Simulation summary

crystal; space group; system; theory; remark; defect formation enthalpy with the Fermi energy at midgap [eV]
monoclinic CsSmC₂O₆; C2/c; antisite Sm on the Cs sublattice (SmCs), optimal growth conditions for forming the defect; r2SCAN with HSE06 band edges; further charges may be stable; 1.98